lithium orthoniobate (Li3NbO4) (Fmm2, orthorhombic)
functional: r²SCAN+rVV10
density: 4.16 g/cm³
energy above competing phases: 59 meV/atom
cohesive energy: 5.48 eV/atom

antifluorite dirubidium oxide (Fm-3m, cubic)
functional: DFT (r2SCAN)
density: 4.04 g/cm³
energy above competing phases: -129 meV/atom
cohesive energy: 2.50 eV/atom
measured: density = 4 g/cm³ (cubic, 298 K), cohesive energy = 177.8 kcal/mol, or 2.57 eV per atom (atomization energy per formula unit)

ScNbSnB2 (P3m1, trigonal)
functional: DFT (r2SCAN)
energy of formation: -0.70 eV/atom

K2PbH2S3 (Cm, monoclinic)
functional: hybrid DFT (HSE06)
theoretical band gap: 2.81 eV